Crystal	Symmetry	Functional	E_f [eV per atom]
IrI3	R-3	r2SCAN+rVV10	-0.20